{"formula": "GaCuCa4", "sg": "I422", "xc": "DFT-r2SCAN", "unsigned quadrupole coupling constant (QCC) of Cu [MHz]": 9.25, "maximum copper nuclear quadrupole resonance (NQR) frequency [MHz]": 4.62, "Vzz at the Ga nucleus [×10²¹ V/m²]": 5.46, "gallium electric field gradient (EFG) asymmetry parameter": 0.00, "unsigned quadrupole coupling constant (QCC) of Ga [MHz]": 22.6, "maximum gallium nuclear quadrupole resonance (NQR) frequency [MHz]": 11.3}
{"formula": "UFeCsN3", "sg": "P2_1/m", "xc": "r²SCAN shifted to the HSE06 gap", "calculated blueshift of the absorption onset from the bandgap [eV]": 0.00, "direct absorption onset at α = 10 μm⁻¹ [eV]": 1.48, "direct absorption coefficient at 589 nm [per μm]": 27, "η_max of an ideal 0.5 μm thick solar cell (direct transitions only) [%]": 32.2}